At the MACE-MPA-0 (machine-learned potential) level, W4Pd (Fmmm) (remark: without LO-TO splitting) shows a highest zone-center phonon of 178 cm⁻¹. According to DFT-PBEsol, Ag2CdGeS3Se (Cm) (remark: without LO-TO splitting) has a highest zone-center phonon of 359 cm⁻¹. At the PET-OMat-S (machine-learned potential) level, Y2Fe2O5 (P42/m) (remark: without LO-TO splitting) shows a highest zone-center phonon of 608 cm⁻¹. According to MACE-MPA-0 (machine-learned potential), Co3CuAl2 intermetallic (No. 156) (remark: without LO-TO splitting) has a highest zone-center phonon of 296 cm⁻¹. According to DFT-PBEsol, CsIF2 (No. 166) (remark: without LO-TO splitting) has a highest zone-center phonon of 440 cm⁻¹. According to DFT-PBEsol, SrCuTeF (P4/nmm) (remark: without LO-TO splitting) has a highest zone-center phonon of 270 cm⁻¹. At the MACE-MPA-0 (machine-learned potential) level, Sr3Ga2O6 (strontium gallium oxide) (No. 167) (remark: without LO-TO splitting) shows a highest zone-center phonon of 659 cm⁻¹. At the rVV10 level, MgMoO4 (C2/c) (remark: without LO-TO splitting) shows a highest zone-center phonon of 887 cm⁻¹.